Compound  Space group  Theory  Result  expt.
BaSrNb2O6  Fm-3m  GGA-PBEsol  calculated density 6.328 g/cm³; average nearest-neighbour interatomic distance 2.193 angstrom; cell parameter a 8.102 angstrom; average distance from the Nb site to its 6 nearest neighbors 2.026 angstrom  -
B2 cesium iodide  -  r²SCAN  harmonic average of the effective mass of holes over crystal directions 1.008 m_e; melting temperature T_m 703.9 K  melting point 899 K (ice calorimetry)